Calculated properties

reaction AlCl* → Al* + Cl* on Al/Rh-terminated RhAl(110) precovered with 5.9 Cl per nm², cell cross-section 1.01 nm^2; rev-vdW-DF2 (remark: this method puts whole depositions too far uphill; an adsorbed state may be short-lived); reaction energy with each species adsorbed separately 1.26 eV